Calculated properties

We ran r²SCAN+U+rVV10 on monoclinic AgCuBr$_{3}$ in C2/c, no. 15 and found that its minimum copper–bromine bond distance d$_{min}$ is 2.36 Å and its minimum silver–bromine bond distance d$_{min}$ is 2.60 Å.
When Mn3Te2Se2 in C2/m is calculated with r²SCAN, the minimum manganese–selenium bond distance d$_{min}$ is 2.52 Å and the minimum manganese–tellurium bond distance d$_{min}$ is 2.83 Å.
We ran r²SCAN on monoclinic Tb$_{2}$DyYN$_{4}$ in P2/m, no. 10 and found that its minimum dysprosium–nitrogen bond distance d$_{min}$ is 2.45 Å, its minimum yttrium–nitrogen bond distance d$_{min}$ is 2.45 Å and its minimum terbium–nitrogen bond distance d$_{min}$ is 2.46 Å.
We ran r²SCAN on Co13Ni2 in P-1 and found that its distance between nearest cobalt atoms is 2.39 Å and its minimum cobalt–nickel bond distance d$_{min}$ is 2.43 Å.
We ran r²SCAN on monoclinic FeNi$_{8}$B$_{2}$ in C2/m, no. 12 and found that its minimum nickel–boron bond distance d$_{min}$ is 2.02 Å and its minimum iron–nickel bond distance d$_{min}$ is 2.33 Å.
When monoclinic SrLuAgS$_{3}$ in C2/m, no. 12 is calculated with r²SCAN, the minimum silver–sulfur bond distance d$_{min}$ is 2.50 Å, the minimum lutetium–sulfur bond distance d$_{min}$ is 2.70 Å and the minimum strontium–sulfur bond distance d$_{min}$ is 2.97 Å.
When triclinic C$_{8}$H$_{8}$O$_{2}$ in P$\bar{1}$, no. 2 is calculated with r²SCAN+rVV10, the minimum hydrogen–oxygen bond distance d$_{min}$ is 1.01 Å, the minimum carbon–hydrogen bond distance d$_{min}$ is 1.08 Å, the minimum carbon–oxygen bond distance d$_{min}$ is 1.24 Å and the distance between nearest carbon atoms is 1.38 Å.
We ran r²SCAN+rVV10 on TlAlSe2 in C2/c and found that its minimum aluminum–selenium bond distance d$_{min}$ is 2.38 Å and its minimum thallium–selenium bond distance d$_{min}$ is 3.31 Å.
When monoclinic Na$_{4}$Ni$_{3}$Sb$_{2}$O$_{10}$ in C2/m, no. 12 is calculated with r²SCAN+U, the minimum antimony–oxygen bond distance d$_{min}$ is 1.97 Å, the minimum nickel–oxygen bond distance d$_{min}$ is 2.06 Å and the minimum sodium–oxygen bond distance d$_{min}$ is 2.30 Å.
We ran r²SCAN+U on cubic SrCo$_{3}$Pd$_{4}$O$_{12}$ in Im$\bar{3}$, no. 204 and found that its minimum cobalt–oxygen bond distance d$_{min}$ is 1.89 Å, its minimum palladium–oxygen bond distance d$_{min}$ is 2.04 Å and its minimum strontium–oxygen bond distance d$_{min}$ is 2.72 Å.
We ran r²SCAN+U on monoclinic LaFe$_{4}$Cm$_{3}$O$_{12}$ in Pm, no. 6 and found that its minimum iron–oxygen bond distance d$_{min}$ is 2.00 Å, its Cm–O nearest-neighbor distance is 2.33 Å and its minimum lanthanum–oxygen bond distance d$_{min}$ is 2.39 Å.
When tetragonal RbTlBr$_{2}$Cl in I4/mcm, no. 140 is calculated with r²SCAN+rVV10, the minimum thallium–chlorine bond distance d$_{min}$ is 2.76 Å, the minimum thallium–bromine bond distance d$_{min}$ is 2.88 Å and the minimum rubidium–bromine bond distance d$_{min}$ is 3.52 Å.
When Ti4Co2Ni3 in C2/m is calculated with r²SCAN, the minimum titanium–nickel bond distance d$_{min}$ is 2.38 Å and the minimum titanium–cobalt bond distance d$_{min}$ is 2.52 Å.
When tetragonal LiMgZnF$_{6}$ in P4$_{2}$nm, no. 102 is calculated with r²SCAN, the minimum zinc–fluorine bond distance d$_{min}$ is 1.93 Å, the minimum magnesium–fluorine bond distance d$_{min}$ is 1.96 Å and the minimum lithium–fluorine bond distance d$_{min}$ is 1.99 Å.
When ZrNi2 in Cmcm is calculated with r²SCAN, the distance between nearest nickel atoms is 2.46 Å and the minimum zirconium–nickel bond distance d$_{min}$ is 2.57 Å.
When tetragonal Pd$_{4}$Ag$_{4}$Au$_{5}$ in I4/m, no. 87 is calculated with r²SCAN, the distance between nearest palladium atoms is 2.78 Å, the minimum palladium–gold bond distance d$_{min}$ is 2.81 Å and the minimum silver–gold bond distance d$_{min}$ is 2.82 Å.
We ran r²SCAN on orthorhombic Sc$_{6}$Co$_{2}$Ge in Immm, no. 71 and found that its distance between nearest cobalt atoms is 2.17 Å, its minimum scandium–cobalt bond distance d$_{min}$ is 2.47 Å and its minimum scandium–germanium bond distance d$_{min}$ is 2.79 Å.
When monoclinic CuUI$_{6}$ in C2, no. 5 is calculated with r²SCAN+U+rVV10, the minimum copper–iodine bond distance d$_{min}$ is 2.62 Å and the minimum uranium–iodine bond distance d$_{min}$ is 2.89 Å.
When tetragonal MnPd$_{3}$Zn$_{2}$ in P4/mmm, no. 123 is calculated with r²SCAN, the minimum palladium–zinc bond distance d$_{min}$ is 2.63 Å and the minimum manganese–palladium bond distance d$_{min}$ is 2.71 Å.
When cubic Y$_{6}$Zn$_{23}$C in Fm$\bar{3}$m, no. 225 is calculated with r²SCAN, the minimum yttrium–carbon bond distance d$_{min}$ is 2.47 Å and the distance between nearest zinc atoms is 2.56 Å.
We ran r²SCAN on hexagonal Ti$_{10}$Sn$_{3}$Sb$_{3}$ in P$\bar{6}$2m, no. 189 and found that its distance between nearest titanium atoms is 2.67 Å, its minimum titanium–tin bond distance d$_{min}$ is 2.72 Å and its minimum titanium–antimony bond distance d$_{min}$ is 2.78 Å.
When orthorhombic ScZr$_{5}$In$_{2}$ in Pbam, no. 55 is calculated with r²SCAN, the minimum scandium–indium bond distance d$_{min}$ is 3.12 Å and the distance between nearest zirconium atoms is 3.14 Å.
We ran r²SCAN on cubic TiRhPdCu in F$\bar{4}$3m, no. 216 and found that its minimum rhodium–copper bond distance d$_{min}$ is 2.62 Å, its minimum titanium–palladium bond distance d$_{min}$ is 2.62 Å and its minimum titanium–rhodium bond distance d$_{min}$ is 2.62 Å.
We ran r²SCAN+U on BaUCl6 in R-3 and found that its minimum uranium–chlorine bond distance d$_{min}$ is 2.64 Å and its minimum barium–chlorine bond distance d$_{min}$ is 3.09 Å.
When AgAu5Zn2 in Immm is calculated with r²SCAN, the minimum gold–zinc bond distance d$_{min}$ is 2.55 Å and the distance between nearest silver atoms is 2.98 Å.
We ran r²SCAN on hexagonal La$_{2}$PtSi$_{3}$ in P6/mmm, no. 191 and found that its distance between nearest silicon atoms is 2.38 Å, its minimum platinum–silicon bond distance d$_{min}$ is 2.40 Å, its minimum lanthanum–platinum bond distance d$_{min}$ is 3.26 Å and its minimum lanthanum–silicon bond distance d$_{min}$ is 3.26 Å.
When orthorhombic Pu(PO$_{4}$)F in Pnma, no. 62 is calculated with r²SCAN+U, the minimum phosphorus–oxygen bond distance d$_{min}$ is 1.51 Å, the minimum plutonium–oxygen bond distance d$_{min}$ is 2.20 Å and the minimum plutonium–fluorine bond distance d$_{min}$ is 2.27 Å.
When cubic Cs$_{2}$GaVBr$_{6}$ in Fm$\bar{3}$m, no. 225 is calculated with r²SCAN+U+rVV10, the minimum vanadium–bromine bond distance d$_{min}$ is 2.56 Å, the minimum gallium–bromine bond distance d$_{min}$ is 2.91 Å and the minimum cesium–bromine bond distance d$_{min}$ is 3.87 Å.
When Sr5Pd2Ga in I4/mcm is calculated with r²SCAN, the distance between nearest palladium atoms is 2.78 Å, the minimum strontium–palladium bond distance d$_{min}$ is 3.23 Å and the minimum strontium–gallium bond distance d$_{min}$ is 3.50 Å.
When monoclinic La$_{3}$CoC$_{4}$ in C2/m, no. 12 is calculated with r²SCAN, the distance between nearest carbon atoms is 1.33 Å, the minimum cobalt–carbon bond distance d$_{min}$ is 1.80 Å and the minimum lanthanum–carbon bond distance d$_{min}$ is 2.61 Å.
We ran r²SCAN+U on triclinic Sr$_{2}$NiIrO$_{6}$ in P1, no. 1 and found that its minimum iridium–oxygen bond distance d$_{min}$ is 1.92 Å, its minimum nickel–oxygen bond distance d$_{min}$ is 2.03 Å and its minimum strontium–oxygen bond distance d$_{min}$ is 2.49 Å.
When orthorhombic ScCo$_{2}$Ge$_{4}$ in Pnma, no. 62 is calculated with r²SCAN, the minimum cobalt–germanium bond distance d$_{min}$ is 2.36 Å and the minimum scandium–germanium bond distance d$_{min}$ is 2.77 Å.